Calculated properties

bimolecular gas-phase exchange ZrF4 + BH3 → ZrHF3 + BH2F / ωB97X-D3(BJ) / newly formed Zr–H bond distance in product 1: 1.85 Å / MBO of the newly formed Zr–H bond in product 1: 0.97 / Hirshfeld atomic charge of zirconium in product 1: 0.95 e / length of the new boron–fluorine bond in the second reaction product: 1.32 Å / Mayer bond order (MBO) of the newly formed B–F bond in the second product: 1.21 / B Hirshfeld charge (product 2): 0.26 e
gaseous ZrH3Cl, name: chlorotrihydridozirconium / ωB97X-D3(BJ) / centre-to-ligand Zr–H distance: 1.841 Å / distance between Zr and Cl: 2.314 Å / angle subtended at Zr by Cl and H: 109 ° / H–Zr–H valence angle: 110 °
gaseous ZrH(OMe)3 / PBE0-D3(BJ) / coordination bond length Zr-H, central atom to ligand: 1.874 Å / coordination bond length Zr-O, central atom to ligand: 1.913 Å / partial charge on the central Zr from IAO population analysis: 1.47 e / net Bader charge on the Zr center: 2.50 e